Computed values

According to r²SCAN+rVV10, cubic Ca3CTe (#221) has a cell volume per atom of 24.8 Å3/atom.
At the r²SCAN+rVV10 level, tetragonal NiAu2As2 (#123) shows a cell volume per atom of 17.2 Å3/atom.
At the r²SCAN+rVV10 level, MgZrSnO4 (Pc) shows a cell volume per atom of 13.7 Å3/atom.
At the r²SCAN+rVV10 level, orthorhombic ZnSnSe2 (#31) shows a cell volume per atom of 25.3 Å3/atom.
At the DFT-r2SCAN level, monoclinic Ca2FeGeO6 (#14) shows a cell volume per atom of 10.6 Å3/atom.
At the r²SCAN+U level, cubic Na3Mg2Mo3O8 (#199) shows a cell volume per atom of 11.0 Å3/atom.
At the DFT-r2SCAN level, tetragonal Ta3N4 (#123) shows a cell volume per atom of 11.6 Å3/atom.
At the DFT-r2SCAN level, tetragonal Pt2CuGa (#123) shows a cell volume per atom of 14.0 Å3/atom.
According to DFT-r2SCAN, orthorhombic InNbO3 (#29) (ISPIN = 1) has a cell volume per atom of 15.0 Å3/atom.
At the DFT-r2SCAN level, orthorhombic Ca2Au2O3 (#63) shows a cell volume per atom of 16.2 Å3/atom.
At the DFT-r2SCAN level, orthorhombic Co2Ni4Ge3 (#62) shows a cell volume per atom of 11.6 Å3/atom.
According to DFT-r2SCAN, orthorhombic Ba5CuC2O2 (#71) has a cell volume per atom of 31.5 Å3/atom.
According to r²SCAN+rVV10, monoclinic Na3VH6 (#14) has a cell volume per atom of 11.6 Å3/atom.
At the r²SCAN+rVV10 level, rhombohedral Nb2O3(SeO3)2 (#155) (ISPIN = 1) shows a cell volume per atom of 14.3 Å3/atom.
According to DFT-r2SCAN, orthorhombic Co6B (#59) has a cell volume per atom of 10.1 Å3/atom.
According to r²SCAN+U, monoclinic Cu3NiO6 (#12) has a cell volume per atom of 10.4 Å3/atom.
At the r²SCAN+rVV10 level, tetragonal Fe4Se5 (#85) shows a cell volume per atom of 22.8 Å3/atom.
According to r²SCAN+U, monoclinic Ba2MnF7 (#15) has a cell volume per atom of 16.1 Å3/atom.
At the DFT-r2SCAN level, monoclinic ZrCo3Ge3 (#12) shows a cell volume per atom of 15.3 Å3/atom.
At the DFT-r2SCAN level, Sc2GaN3 (P63/mmc) shows a cell volume per atom of 12.6 Å3/atom.
According to r²SCANh, rhombohedral Bi2CoMnO6 (#146) has a cell volume per atom of 11.9 Å3/atom.
According to r²SCAN+U, rhombohedral CsMgSc7Cr8F48 (#160) has a cell volume per atom of 14.9 Å3/atom.
According to r²SCAN+U, monoclinic SrCoO(AsO4) (#15) has a cell volume per atom of 12.7 Å3/atom.
According to DFT-r2SCAN, monoclinic Ir4Ge3 (#11) has a cell volume per atom of 15.5 Å3/atom.
According to r²SCAN+rVV10, orthorhombic Bi2TeS2 (#62) has a cell volume per atom of 28.2 Å3/atom.
According to DFT-HSE06, Sc3VO6 (R-3) has a cell volume per atom of 11.4 Å3/atom.
According to r²SCAN+rVV10, SnS6 (P-1) has a cell volume per atom of 26.0 Å3/atom.
According to DFT-r2SCAN, monoclinic CaCoCrVSe6 (#8) has a cell volume per atom of 21.3 Å3/atom.
According to DFT-r2SCAN, Ru2SiO6 (P21) has a cell volume per atom of 11.1 Å3/atom.
At the r²SCAN+U+rVV10 level, orthorhombic Zn3VO5 (#31) shows a cell volume per atom of 12.9 Å3/atom.
At the DFT-r2SCAN level, cubic Mg2CoO4 (#227) shows a cell volume per atom of 10.3 Å3/atom.
According to r²SCAN+rVV10, triclinic FeScSe3 (#2) has a cell volume per atom of 24.0 Å3/atom.